First-principles data

diamond-cubic germanium in Fd-3m, N–vacancy pair (N_Ge–V_Ge), spin-polarized, total moment 1 μB at charge state -2 and 0 μB at charge state -3 by DD-r²SCAN (remark: depends on the cell's size; such values missed their lab check) → vertical photoionization energy (electron release from charge -3) 0.17 eV, vertical emission energy if radiative (hole capture at charge -3) 0.54 eV
monoclinic hafnium oxide, Nb substituting for Hf adjacent to an O monovacancy (Nb_Hf–V_O), oxygen site having 4 hafnium neighbours, mean distance 2.20 Å, excess of spin-up over spin-down worth 1 μB at charge -2 and 2 μB at charge -3, charge -3 relaxed to a metastable form by HISS (remark: such values missed their lab check) → vertical photoionization energy (electron release from charge -3) 0.92 eV
diamond cubic silicon in Fd-3m, substitutional Cr (Cr_Si), spin-polarized, total moment 2 μB at charge state 0 and 3 μB at charge state -1 by r2SCAN (remark: may be a broken-symmetry spin state; one charge would lose its carrier to a band; such energies were too low in their lab check) → vertical photoionization energy (electron release from charge -1) 0.14 eV, vertical emission energy if radiative (hole capture at charge -1) 0.64 eV
alpha-quartz SiO2 in P3221, interstitial Cu, net spin 0 μB at charge +1 and 1 μB at charge 0 by r2SCAN (remark: one charge is never the lowest (negative U); such energies were too low in their lab check) → vertical photoionization energy (electron release from charge 0) 3.95 eV, vertical emission energy if radiative (hole capture at charge 0) 2.66 eV
beta-gallium oxide, Cr substituting for Ga (Cr_Ga), Ga site with O coordination number 4 and average bond distance 1.84 Å, supercell moment 0 μB for charge +3, 1 μB for charge +2 by HSE06 (remark: the host also self-traps holes; such energies were too low in their lab check) → vertical photoionization energy (hole release from charge +3) 1.51 eV
InGaZnO4 (IGZO) in P2/m, Re substituting for Ga (Re_Ga), cation-ordered structure, total magnetic moment 2 μB for q = +2 and 3 μB for q = +1 by DD-r²SCAN (remark: such values missed their lab check) → vertical photoionization energy (electron release from charge +1) 2.36 eV, vertical emission energy if radiative (hole capture at charge +1) 1.73 eV
BN in F-43m, O on N's site, net spin 0 μB at charge +1 and 1 μB at charge 0 by DD-r²SCAN (remark: one charge is never the lowest (negative U); such values missed their lab check) → vertical photoionization energy (electron release from charge 0) 1.94 eV, vertical emission energy if radiative (hole capture at charge 0) 4.75 eV
monoclinic ZrO2 in P21/c, Hg on Zr's site, net spin 1 μB at charge -3 and 0 μB at charge -4 by HSE06 (remark: one charge is never the lowest (negative U); it has rearranged away from the named sites; such energies were too low in their lab check) → vertical photoionization energy (electron release from charge -4) 2.86 eV
alpha-alumina, Ir substituting for Al (Ir_Al), spin-polarized, total moment 1 μB at charge state -3 and 0 μB at charge state -4 by r2SCAN (remark: one charge is never the lowest (negative U); an unsure charge correction; such energies were too low in their lab check) → vertical photoionization energy (electron release from charge -4) 3.36 eV, vertical emission energy if radiative (hole capture at charge -4) 3.79 eV
4H-silicon carbide, Ag in an interstitial position (Ag_i), spin-polarized, total moment 0 μB at charge state +1 and 1 μB at charge state 0 by HISS (remark: one charge is never the lowest (negative U); such values missed their lab check) → vertical photoionization energy (electron release from charge 0) 1.90 eV, vertical emission energy if radiative (hole capture at charge 0) 1.78 eV
beta-Si3N4 in P63/m, S on N's site, on the N site with 3 Si neighbours at a mean 1.73 Å, net spin 0 μB at charge +1 and 1 μB at charge 0 by HISS (remark: one charge is never the lowest (negative U); such values missed their lab check) → vertical photoionization energy (electron release from charge 0) 4.71 eV, vertical emission energy if radiative (hole capture at charge 0) 1.92 eV
wurtzite gallium nitride, Ti substituting for Ga (Ti_Ga), spin-polarized, total moment 0 μB at charge state +1 and 1 μB at charge state 0 by HSE06 (remark: such energies were too low in their lab check) → vertical photoionization energy (electron release from charge 0) 0.97 eV, vertical emission energy if radiative (hole capture at charge 0) 2.24 eV
hexagonal lanthanum oxide, Mn substituting for La (Mn_La), spin-polarized, total moment 3 μB at charge state +1 and 4 μB at charge state 0, not the lowest-energy structure but a metastable one at charge state +1 by HSE06 (remark: one charge is never the lowest (negative U); may be a broken-symmetry spin state; the host also self-traps holes; such energies were too low in their lab check) → vertical photoionization energy (hole release from charge +1) 1.77 eV
cubic indium oxide, Fe substituting for In (Fe_In), In site with O coordination number 6 and average bond distance 2.19 Å, supercell moment 4 μB for charge +1, 5 μB for charge 0 by HISS (remark: the host also self-traps holes; such values missed their lab check) → vertical photoionization energy (hole release from charge +1) 1.99 eV
hafnon (hafnium silicate), P substituting for Si (P_Si), spin-polarized, total moment 1 μB at charge state -2 and 0 μB at charge state -3 by DD-r²SCAN (remark: one charge is never the lowest (negative U); it has rearranged away from the named sites; such values missed their lab check) → vertical photoionization energy (electron release from charge -3) 4.15 eV, vertical emission energy if radiative (hole capture at charge -3) 4.44 eV